{"formula": "antipolar o-Hf0.5Zr0.5O2 (100) film (Pbca, freestanding, 6 cation layers thick)", "case": "indices for lattice parameters 10.0, 5.2 and 5.1 Å, cation planes alternately Hf and Zr, ε_biaxial = +3%, pristine surfaces", "xc": "r2SCAN+rVV10", "remark": "not checked against measurements", "longitudinal in-plane stress along the cell's 5.21 Å side in an equally strained bulk crystal (tension taken as positive) [GPa]": 11.50, "σ_22 for bulk material strained to match the film (axis 2 in-plane and perpendicular to the 5.21 Å cell edge, tension positive) [GPa]": 12.40, "magnitude of the in-plane shear component of the bulk stress tensor at the same strain (x along the 5.21 Å cell vector) [GPa]": 0.00, "surface stress σ_s parallel to the 5.21 Å side of the cell (+ tensile, − compressive) [N/m]": -2.83, "τ_⊥ (surface stress normal to the 5.21 Å cell edge, tension positive) [N/m]": -0.47, "absolute shear surface stress along the 5.21 Å lattice vector [N/m]": 0.00}